Calculated properties

When Cs4KCuO2Se (P4/mmm) is calculated with DFT-r2SCAN, the bulk modulus B0 is 22 GPa. We ran rSCAN on BeHg3S4 (P-43m) (pressurized to 2 GPa) and found that its theoretical band gap Eg is 0.78 eV.